| Crystal | Space group | Theory | Result |
|---|---|---|---|
| K7SrLu2B15O30 | R32, rhombohedral | r²SCAN | 2p-projected electron count per B site in the occupied bands 1.1; barycentre of the filled part of the B 2p band referenced to the valence band edge E_v -4.66 eV; 2p-projected electron count per O site in the occupied bands 5.0; barycentre of the filled part of the O 2p band referenced to the valence band edge E_v -2.64 eV |
| SrCaF4 | R-3m, rhombohedral | r²SCAN | absolute value of eQV_zz/h at the calcium nucleus 0.323 MHz; highest nuclear quadrupole resonance frequency of calcium 0.069 MHz |
| SrIrIn3Ga | Pmma, orthorhombic | r²SCAN | absolute value of eQV_zz/h at the gallium nucleus 84.4 MHz; highest nuclear quadrupole resonance frequency of gallium 42.3 MHz |
| Ag5I4Cl | R3m, rhombohedral | r2SCAN+rVV10 | shortest Ag–Cl distance 2.58 angstrom; shortest Ag–I distance 2.80 angstrom |
| Li11Nb12O36 | P1, triclinic | r²SCAN | 4d-projected electron count per Nb site in the occupied bands 2.5; barycentre of the filled part of the Nb 4d band referenced to the valence band edge E_v -3.41 eV; 2p-projected electron count per O site in the occupied bands 4.9; barycentre of the filled part of the O 2p band referenced to the valence band edge E_v -2.00 eV |
| TaSb3O8 | Pc, monoclinic | r2SCAN + spin-orbit coupling | r2SCAN-calculated gap including spin-orbit effects 2.79 eV |
| Fe(CO3)2 | P-3 | r2SCAN+U+rVV10 | average volume of iron atoms by Bader partitioning 7.3 Å3; average volume of carbon atoms by Bader partitioning 2.8 Å3; average volume of oxygen atoms by Bader partitioning 13.2 Å3 |
| Zr2Bi | C2/m, monoclinic | r²SCAN | Im ε_inter at ħω = 3 eV 18; Im ε_inter at ħω = 5 eV 11 |
| Pb3O2(SO4) | Cmcm, orthorhombic | r2SCAN + spin-orbit coupling | valence-band spin splitting 0.00 meV; spin-splitting parameter α of the valence band 0.00 eV Å; spin-orbit-induced spin splitting in the conduction band 0.00 meV; k-linear conduction-band spin-splitting coefficient 0.00 eV Å |
| HfCo2Cu | P4/mmm, tetragonal | r²SCAN | average volume of hafnium atoms by Bader partitioning 12.1 Å3; average volume of cobalt atoms by Bader partitioning 13.1 Å3; average volume of copper atoms by Bader partitioning 12.9 Å3 |
| Pr8CoGa3 | P6_3mc, hexagonal | r²SCAN | B_0 44 GPa |
| Zr5Ge2Sb | I4/mcm, tetragonal | r²SCAN | E_f -0.86 eV atom⁻¹ |